Computed values

1. HfIr2In (space group I4/mmm), neutral Ir on the Hf site, vs. pure elements, 32 atoms/cell: PET-OMat-S (machine-learned potential) defect formation enthalpy ΔHf 3.10 eV
2. Ga6P2AsSb3 (space group P1), neutral vacancy on the Ga sublattice (site 6 of 6), vs. pure elements, 24 atoms/cell: OFR2 (remark: doubtful: it includes the strain energy of another functional's geometry) defect formation enthalpy ΔHf 2.40 eV
3. MnFe14Co (space group Cmmm), neutral vacancy on the Fe sublattice (site 2 of 6), vs. pure elements, 32 atoms/cell: DFT (r2SCAN) (remark: doubtful) defect formation enthalpy ΔHf 2.16 eV
4. MgLaPd2 (space group R-3m), neutral vacancy on the Pd sublattice, vs. pure elements, 64 atoms/cell: r2SCAN+SOC (remark: doubtful: it includes the strain energy of another functional's geometry) defect formation enthalpy ΔHf 1.47 eV